rhombohedral ordered Zr0.75Ti0.25Sb (R3) was studied in r²SCAN, where its elastic constant (C15) equals -0.4 GPa.

monoclinic ZrTi2Ni2Pd2As4 (Pm) was studied in r²SCAN, where its elastic constant (C11) equals 184 GPa, its elastic constant (C12) equals 104 GPa, its elastic constant (C13) equals 101 GPa, its elastic constant (C22) equals 213 GPa, its elastic constant (C23) equals 116 GPa and its elastic constant (C33) equals 245 GPa.

Within r²SCAN, Nb5Mo (Cmmm) is found to have an elastic constant (C11) of 211 GPa, an elastic constant (C12) of 195 GPa, an elastic constant (C13) of 156 GPa, an elastic constant (C22) of 225 GPa, an elastic constant (C23) of 138 GPa and an elastic constant (C33) of 269 GPa.

Within r²SCAN, monoclinic RbNb(AsO4)2 (C2/m) is found to have an elastic constant (C11) of 55.6 GPa, an elastic constant (C12) of 33.0 GPa, an elastic constant (C13) of 6.5 GPa, an elastic constant (C22) of 146 GPa, an elastic constant (C23) of 15.5 GPa and an elastic constant (C33) of 30.1 GPa.

Cs6Ho21S34Cl (C2/m) was studied in r2SCAN+rVV10, where its elastic constant (C44) equals 36.3 GPa, its elastic constant (C55) equals 27.4 GPa, its elastic constant (C66) equals 25.3 GPa, its elastic constant (C15) equals 5.0 GPa, its elastic constant (C25) equals -3.0 GPa and its elastic constant (C35) equals -0.8 GPa.

orthorhombic NbReSi (Ima2) was studied in r²SCAN, where its elastic constant (C11) equals 298 GPa, its elastic constant (C12) equals 224 GPa, its elastic constant (C13) equals 205 GPa, its elastic constant (C22) equals 416 GPa, its elastic constant (C23) equals 166 GPa and its elastic constant (C33) equals 447 GPa.

Within r²SCAN, Sc4Co (I4/m) is found to have an elastic constant (C16) of 19.9 GPa.

tetragonal Zr2Ni3IrSi4 (P-4m2) was studied in r²SCAN, where its elastic constant (C11) equals 291 GPa, its elastic constant (C12) equals 102 GPa, its elastic constant (C13) equals 172 GPa, its elastic constant (C33) equals 279 GPa, its elastic constant (C44) equals 99.1 GPa and its elastic constant (C66) equals 90.5 GPa.

Within r2SCAN+U, quadruple perovskite YCu3Co4O12 is found to have an elastic constant (C11) of 467 GPa, an elastic constant (C12) of 140 GPa and an elastic constant (C44) of 122 GPa.

Within r²SCAN, triclinic BaCaAs2O7 (P-1) is found to have an elastic constant (C11) of 121 GPa, an elastic constant (C12) of 34.4 GPa, an elastic constant (C13) of 40.3 GPa, an elastic constant (C22) of 121 GPa, an elastic constant (C23) of 35.0 GPa and an elastic constant (C33) of 92.9 GPa.

tetragonal Sc2S (P4/nmm) was studied in r²SCAN, where its elastic constant (C11) equals 149 GPa, its elastic constant (C12) equals 65.3 GPa, its elastic constant (C13) equals 51.8 GPa, its elastic constant (C33) equals 97.2 GPa, its elastic constant (C44) equals 51.0 GPa and its elastic constant (C66) equals 87.3 GPa.

orthorhombic Mg5CrRh6 (Immm) was studied in r²SCAN, where its elastic constant (C11) equals 240 GPa, its elastic constant (C12) equals 103 GPa, its elastic constant (C13) equals 72.5 GPa, its elastic constant (C22) equals 210 GPa, its elastic constant (C23) equals 98.6 GPa and its elastic constant (C33) equals 243 GPa.

Within r²SCAN, La3Au2Ge2 (C2/m) is found to have an elastic constant (C11) of 102 GPa, an elastic constant (C12) of 59.7 GPa, an elastic constant (C13) of 56.0 GPa, an elastic constant (C22) of 113 GPa, an elastic constant (C23) of 59.5 GPa and an elastic constant (C33) of 92.8 GPa.

Within r2SCAN+U, monoclinic CaLaMnCrO6 (Pc) is found to have an elastic constant (C11) of 332 GPa, an elastic constant (C12) of 134 GPa, an elastic constant (C13) of 132 GPa, an elastic constant (C22) of 312 GPa, an elastic constant (C23) of 106 GPa and an elastic constant (C33) of 340 GPa.

Ag2Ga2Se3S (C2) was studied in r²SCAN, where its elastic constant (C44) equals 25.1 GPa, its elastic constant (C55) equals 14.2 GPa, its elastic constant (C66) equals 27.5 GPa, its elastic constant (C15) equals -10.9 GPa, its elastic constant (C25) equals -1.0 GPa and its elastic constant (C35) equals -1.7 GPa.

Within r²SCAN, Y5RuRh4 (P4/mmm) is found to have an elastic constant (C11) of 182 GPa, an elastic constant (C12) of 90.4 GPa, an elastic constant (C13) of 80.8 GPa, an elastic constant (C33) of 191 GPa, an elastic constant (C44) of 38.6 GPa and an elastic constant (C66) of 39.6 GPa.

Within r²SCAN, orthorhombic TaNbRuPt (Pmmm) is found to have an elastic constant (C11) of 419 GPa, an elastic constant (C12) of 201 GPa, an elastic constant (C13) of 193 GPa, an elastic constant (C22) of 322 GPa, an elastic constant (C23) of 237 GPa and an elastic constant (C33) of 323 GPa.

Y3Co2Ge3 (Cmcm) was studied in r²SCAN, where its elastic constant (C44) equals 59.3 GPa, its elastic constant (C55) equals 66.5 GPa and its elastic constant (C66) equals 74.3 GPa.

Within r²SCAN, orthorhombic BiCuZrS4 (Imma) is found to have an elastic constant (C44) of 36.6 GPa, an elastic constant (C55) of 38.2 GPa and an elastic constant (C66) of 25.0 GPa.

monoclinic Sr2Ir2Si (C2/c) was studied in r²SCAN, where its elastic constant (C44) equals 34.1 GPa, its elastic constant (C55) equals 44.7 GPa, its elastic constant (C66) equals 43.2 GPa, its elastic constant (C15) equals -12.6 GPa, its elastic constant (C25) equals -1.3 GPa and its elastic constant (C35) equals -7.4 GPa.

Within r2SCAN+rVV10, orthorhombic NaGaCl4 (P2_12_12_1) is found to have an elastic constant (C44) of 6.9 GPa, an elastic constant (C55) of 8.9 GPa and an elastic constant (C66) of 7.9 GPa.

Within r²SCAN, monoclinic Nb2PdSn (P2_1/m) is found to have an elastic constant (C11) of 226 GPa, an elastic constant (C12) of 128 GPa, an elastic constant (C13) of 101 GPa, an elastic constant (C22) of 197 GPa, an elastic constant (C23) of 95.5 GPa and an elastic constant (C33) of 239 GPa.

orthorhombic Mo2RuB2 (Pnnm) was studied in r²SCAN, where its elastic constant (C44) equals 207 GPa, its elastic constant (C55) equals 210 GPa and its elastic constant (C66) equals 126 GPa.

Within r²SCAN, monoclinic Pd6Pt2Bi (C2/m) is found to have an elastic constant (C44) of 45.5 GPa, an elastic constant (C55) of 68.7 GPa, an elastic constant (C66) of 63.4 GPa, an elastic constant (C15) of -0.7 GPa, an elastic constant (C25) of 0.8 GPa and an elastic constant (C35) of 1.2 GPa.

Ca2Au3Zn2 (C2/m) was studied in r²SCAN, where its elastic constant (C44) equals 24.7 GPa, its elastic constant (C55) equals 16.3 GPa, its elastic constant (C66) equals 28.5 GPa, its elastic constant (C15) equals -1.0 GPa, its elastic constant (C25) equals -10.4 GPa and its elastic constant (C35) equals 5.2 GPa.

Within r²SCAN, tetragonal BeCN2 (I-4m2) is found to have an elastic constant (C11) of 219 GPa, an elastic constant (C12) of 8.1 GPa, an elastic constant (C13) of 83.3 GPa, an elastic constant (C33) of 476 GPa, an elastic constant (C44) of 10.5 GPa and an elastic constant (C66) of 25.3 GPa.

hexagonal Zr5Sb3As (P6_3/mcm) was studied in r²SCAN, where its elastic constant (C11) equals 211 GPa, its elastic constant (C12) equals 86.8 GPa, its elastic constant (C13) equals 82.7 GPa, its elastic constant (C33) equals 154 GPa and its elastic constant (C44) equals 58.7 GPa.

Within r2SCAN+rVV10, AgAuSe4 (P21/m) is found to have an elastic constant (C46) of 5.7 GPa.

trigonal SrIn2Ge2 (P-3m1) was studied in r²SCAN, where its elastic constant (C11) equals 103 GPa, its elastic constant (C12) equals 28.2 GPa, its elastic constant (C13) equals 25.4 GPa, its elastic constant (C33) equals 75.9 GPa, its elastic constant (C44) equals 23.2 GPa and its elastic constant (C14) equals 2.0 GPa.

monoclinic Pd8PtAl2 (C2/m) was studied in r²SCAN, where its elastic constant (C11) equals 272 GPa, its elastic constant (C12) equals 154 GPa, its elastic constant (C13) equals 115 GPa, its elastic constant (C22) equals 233 GPa, its elastic constant (C23) equals 159 GPa and its elastic constant (C33) equals 290 GPa.

Within r²SCAN, tetragonal Rh4Pt5Cu (P4/mmm) is found to have an elastic constant (C11) of 410 GPa, an elastic constant (C12) of 151 GPa, an elastic constant (C13) of 194 GPa, an elastic constant (C33) of 325 GPa, an elastic constant (C44) of 130 GPa and an elastic constant (C66) of 86.8 GPa.

monoclinic MgVP2O7 (P2_1/c) was studied in r2SCAN+U, where its elastic constant (C46) equals -23.4 GPa.